Tricarbonyl(trimethylenemethane)ruthenium adsorbed on a full inhibitor layer of (dimethylamino)trimethylsilane (bound by SiMe3(NMe2) + H* → SiC3H9* + C2H7N; 2.8 per nm²) on wurtzite-structure (B4) CoO(0001) with 5.7 bridging OH per nm², standing in for the native oxide of cobalt (1.40 nm² supercell) was studied in HSE06-D3(BJ)//r2SCAN+rVV10 (remark: not checked against measurements), where its molecular adsorption energy (negative if bound) equals -0.41 eV.
Within r2SCAN+rVV10, MoCl5 adsorbed on W(110), with half a layer of O in threefold hollows (2×1) (1.13 nm² cell) (remark: not checked against measurements) is found to have a molecular adsorption energy (negative if bound) of -2.44 eV.
Within HSE06-D3(BJ)//r2SCAN+rVV10, tetrakis(dimethylamido)hafnium adsorbed on a full inhibitor layer of butanethiol (bound by BuSH + NH2* → C4H9S* + NH3; 3.4 per nm²) on (2×1)-reconstructed Si(100) with each dimer capped by one NH2 and one H (NH2 groups all on the same side of the row) (1.18 nm² supercell) (remark: not checked against measurements) is found to have a molecular adsorption energy (negative if bound) of -0.69 eV.
Tris(methylcyclopentadienyl)yttrium adsorbed on a full inhibitor layer of aniline (bound by aniline → C6H6N* + ½ H2; 4.5 per nm²) on bare (100) face of TiN (1.78 nm² supercell) was studied in rev-vdW-DF2//r2SCAN+rVV10 (remark: not checked against measurements), where its molecular adsorption energy (negative if bound) equals -0.47 eV.
H2 adsorbed on amorphous SiO2 (4.1 OH per nm²) after chemisorption of (ethylcyclopentadienyl)(pyrrolyl)ruthenium as O-Ru(EtCp)* at O-H* sites with release of pyrrole (1.45 nm² supercell) was studied in ωB97M-V//r2SCAN+rVV10 (remark: not checked against measurements; one patch of a glass that a learned potential made; the precursor's own reaction is doubtful; the slab has a lower form), where its molecular adsorption energy (negative if bound) equals -0.45 eV.
Bis(2,4-dimethylpentadienyl)ruthenium adsorbed on a full inhibitor layer of aniline (bound by aniline → C6H6N* + ½ H2; 5.4 per nm²) on clean Cu(111) (1.48 nm² supercell) was studied in r2SCAN+rVV10 (remark: not checked against measurements), where its molecular adsorption energy (negative if bound) equals -0.52 eV.
Within rev-vdW-DF2//r2SCAN+rVV10, tetrakis(dimethylamido)hafnium adsorbed on a full inhibitor layer of butanal (bound by butanal → C4H7O* + ½ H2; 5.4 per nm²) on clean Pt(111) (1.67 nm² supercell) (remark: not checked against measurements; the reference layer relaxed to a lower form) is found to have a molecular adsorption energy (negative if bound) of -0.53 eV.
H2O adsorbed on a full inhibitor layer of octylphosphonic acid (bound by OctPO3H2 + NH2* → PC8H18O3* + NH3; 4.3 per nm²) on NH2/NH-terminated amorphous Si3N4 (4.3 NH2/nm², 4.3 NH/nm²) (1.16 nm² supercell) was studied in ωB97M-V//r2SCAN+rVV10 (remark: r2SCAN+rVV10 missed its lab check on layers' densities and losses; one patch of a glass that a learned potential made; the slab has a lower form), where its molecular adsorption energy (negative if bound) equals -0.22 eV.
Within rev-vdW-DF2//r2SCAN+rVV10, HfCl4 adsorbed on a full inhibitor layer of pyridine (bound by pyridine → C5H4N* + H*; 2.0 per nm²), less one molecule per cell, on amorphous MoO3 with 4.1 OH/nm² (model of the native oxide on Mo) (1.46 nm² supercell) (remark: not checked against measurements; a better pose may have been missed; one patch of a glass that a learned potential made) is found to have a molecular adsorption energy (negative if bound) of -1.53 eV.
Within ωB97M-V//r2SCAN+rVV10, HfCl4 adsorbed on a full inhibitor layer of 1,2-ethanedithiol (bound by ethanedithiol + OH* → C2H5S2* + H2O; 3.3 per nm²), less one molecule per cell, on amorphous HfO2 with 6.7 OH per nm² (1.19 nm² cell) (remark: not checked against measurements; one patch of a glass that a learned potential made) is found to have a molecular adsorption energy (negative if bound) of -1.55 eV.
MoO2Cl2 adsorbed on a full inhibitor layer of (dimethylamino)trimethylsilane (bound by SiMe3(NMe2) → SiC3H9* + C2H6N*; 1.1 per nm²) on Mo(110)-(2×1)-O (0.5 ML, threefold hollow sites) (1.82 nm² supercell) was studied in rev-vdW-DF2//r2SCAN+rVV10 (remark: not checked against measurements; the inhibitors move aside, over an unknown barrier), where its molecular adsorption energy (negative if bound) equals -2.09 eV.
Tetrakis(dimethylamido)hafnium adsorbed on a full inhibitor layer of butylsilane (bound by SiH3(nBu) → SiC4H10* + H2; 6.3 per nm²), less one molecule per cell, on bare Ru(0001) (1.57 nm² cell) was studied in r2SCAN+rVV10 (remark: not checked against measurements; the reference layer relaxed to a lower form), where its molecular adsorption energy (negative if bound) equals -0.63 eV.
H2 adsorbed on AlN(0001) with every outermost Al atom capped by NH2 or NH3 in a 3:1 ratio, after MoOCl4 reacts at N-H* to give N-MoOCl3* and HCl (1.00 nm² supercell) was studied in HSE06-D3(BJ)//r2SCAN+rVV10 (remark: not checked against measurements; the polar slab has an unscreened field; the precursor's own reaction is doubtful), where its molecular adsorption energy (negative if bound) equals -0.12 eV.
Within rev-vdW-DF2//r2SCAN+rVV10, tricarbonyl(trimethylenemethane)ruthenium adsorbed on a full inhibitor layer of 3-hexyne (bound by hexyne → C6H10*; 0.6 per nm²) on disordered RuO2 layer on Ru(0001), with 3.8 OH per nm² (a model of ruthenium's native oxide) (1.57 nm² cell) (remark: not checked against measurements; its electronic state is in doubt; one patch of a glass that a learned potential made) is found to have a molecular adsorption energy (negative if bound) of -0.78 eV.
Within HSE06-D3(BJ)//r2SCAN+rVV10, RuO4 adsorbed on GaN(0001) with three OH and one H2O per four surface Ga atoms (1.05 nm² supercell) (remark: not checked against measurements; the polar slab has an unscreened field; the slab has a lower form) is found to have a molecular adsorption energy (negative if bound) of -0.45 eV.
HfCl4 adsorbed on a full inhibitor layer of butanethiol (bound by BuSH → C4H9S* + ½ H2; 7.0 per nm²), less one molecule per cell, on bare Rh(111) (0.99 nm² cell) was studied in optB88-vdW//r2SCAN+rVV10 (remark: not checked against measurements; its electronic state is in doubt; r2SCAN+rVV10's magnetism here may be an artefact; the reference layer relaxed to a lower form), where its molecular adsorption energy (negative if bound) equals -0.52 eV.